r2SCAN with a full core hole gives an O atom (neighbours Ga at 1.85 Å (which has 5 O), In at 2.08 Å (4 O), In at 2.10 Å (6 O); 3.79 Å from the defect) at an O vacancy (charge 0; the missing O was bonded to 3 In and 1 Ga; nearest metals In at 1.9 Å, In at 2.0 Å, In at 2.5 Å, Ga at 2.5 Å and Ga at 2.9 Å) in amorphous InGaZnO₄ (1 eV smearing, energy calibration from the experimental ZnO peak position) (remark: such values missed their lab check; a learned potential made the glass) an E_onset (O K-edge, σ = 0.25 Mb) of 532.23 eV, a centre of gravity of the oxygen K-edge X-ray absorption spectrum over 528–548 eV of 538.83 eV, a position of the 1st of 4 absorption peaks at the O K edge of 534.3 eV, an energy of the 2nd of 4 peaks in the O K-edge XANES of 537.1 eV, a position of the 3rd of 4 oxygen K-edge X-ray absorption peaks of 540.0 eV and an O K-edge XANES peak energy (peak 4 of 4) of 542.6 eV.